| Formula | System | Functional | Remark | Result |
|---|---|---|---|---|
| La_Ti in the TiN(001)/a-HfO2/TiN(001) stack | distance to the outermost electrode plane 0.7 Å, interface 1, neighbours: 5 N, 1 O, sheet density 8.6×10¹³ cm⁻² | PBEsol | one site in one model | lanthanum Bader charge 1.81 e |
| LaCl3(10-10) surface | top La atom (originally bonded to 8 Cl) carrying 1 DME (DME = 1,2-dimethoxyethane), 1.96 nm^2 surface supercell | r²SCAN+rVV10 | - | QTAIM charge of the La atom 2.19 e; summed ligand Bader charge 0.08 e; outward atomic displacement of La 0.26 Å; shortest bond distance from the La atom to the surface 2.90 Å; remaining surface coordination of the La atom, ligands excluded 7 |